Formula; Symmetry; System; Theory; Remark; E_f [eV/atom]; expt.
ZnSnO2; #99; -; PBEsol+D3(BJ); -; -1.2; -
Ru2CoAgAl4; #166; -; LDA; -; -0.5; -
MgZnSn2O6; #146; -; r2SCAN; doubtful: it includes the strain energy of another functional's geometry; -2.0; -
Eu2Al2GeS7; P-421m; -; PBE+U; -; -1.6; -
Ba3GeO4; #221; -; r2SCAN; doubtful: it includes the strain energy of another functional's geometry; -2.1; -
BeMn2S2Se; #156; -; PBE; not the ground state; -0.5; -
Zr3Si3N8; #5; -; PBE; doubtful: it includes the strain energy of another functional's geometry; -1.2; -
W2In2BC; #38; -; revPBE; doubtful: it includes the strain energy of another functional's geometry; 0.4; -
ordered WS1.25Se0.75; #8; ordered, space group Cm, 55% unlike pairs; LAK; doubtful: it includes the strain energy of another functional's geometry; -0.7; -
MnFeTe2; #164; -; RPBE; doubtful; 0.0; -
Janus SnSSe; -; -; PW91; doubtful: it includes the strain energy of another functional's geometry; -0.3; -
CoFe; #74; input structure in space group C2/m; PBE; -; 0.0; -
Al2B2N3P; #156; -; SevenNet-0 (machine-learned potential); doubtful: it includes the strain energy of another functional's geometry; -0.3; -
SrBaTi2O6; #123; -; PBEsol; -; -3.2; -
MoCo2; #227; -; MACE-MPA-0 (machine-learned potential); -; 0.0; -
BaNbAg2Sb4; P4mm; -; LDA; -; -0.2; -
Sr2HfSnO6; I4/m; -; PBEsol; doubtful: it includes the strain energy of another functional's geometry; -2.9; -
TaW2Mo3; Pm; -; PBE; doubtful: it includes the strain energy of another functional's geometry; 0.0; -
PbGe4STe4; #160; -; r2SCAN; doubtful: it includes the strain energy of another functional's geometry; -0.1; -
KInSe2; #115; -; WC; -; -0.8; -
cadmium metasilicate (CdSiO3); #155; -; SevenNet-l3i5 (machine-learned potential); -; -1.8; CdSiO3 (phase not stated): formation enthalpy = -283.9 kcal/mol, or -2.462 eV/atom (298 K)
Pd3PtGe2V2; Pm; -; vdW-DF; doubtful: it includes the strain energy of another functional's geometry; -0.1; -
ZrWSiN; #160; -; PBEsol; doubtful: it includes the strain energy of another functional's geometry; -0.6; -
Na3Sb; Pmm2; -; AM05; doubtful: it includes the strain energy of another functional's geometry; -0.2; Na3Sb (P63/mmc): formation enthalpy = -200 kJ/mol
ordered Si2.25Ge0.75N4; #1; -; optB86b-vdW; doubtful: it includes the strain energy of another functional's geometry; -1.0; -
Ti2Al3C4; #194; -; r2SCAN; -; -0.6; -
NaBaNbBiO6; #216; -; PBEsol; -; -2.1; -
Cd4BeTe5; #160; -; PBEsol; -; -0.3; -
TaSnSe4; #10; -; r²SCAN+D3(BJ); -; -0.6; -
ordered Ta0.5Nb0.5O2; #14; -; PBE; doubtful: it includes the strain energy of another functional's geometry; -2.5; -
cristobalite-type BAsO4; I-4; -; PBEsol; -; -1.7; -
Co3PtSi8; #65; -; PBEsol; -; -0.6; -